First-principles data

At the r²SCAN level, a neutral Ba vacancy in LiBaOH (P4/nmm) (32-atom cell) (remark: doubtful: the moment doesn't fit the electron count, so bands are partly filled on this k-mesh) shows a total spin magnetic moment of the cell of 1.778 μB and a largest atomic spin magnetic moment of 0.225 μB.